{"formula": "triiron silicide (Fe3Si)", "sg": "Pm-3m, cubic", "case": "on the lattice of Fe3Ge", "xc": "r2SCAN", "net moment [μB/atom]": 1.95, "experiment": "unstrained Fe3Si (D0_3, Fm-3m): saturation moment per atom 1.15 μB (polycrystal, 300 K, MPMS magnetometry)"}